formula; method; remark; σ_sites of the minimum single-hop vacancy hopping barrier, q = +2 [eV]
O-vacancy defect in an a-In-Nb-O film composition of In:Nb = 5:1 (atomic); HISS; "a learned potential made the glass; not checked against measurements"; 0.42